First-principles data

At the r2SCAN, static, by perturbation theory level, Cs2LiVO4 (Cmc2_1, no. 36) shows a powder's static d of 1.95 pm/V and a largest static d for like polarisations of 3.06 pm/V.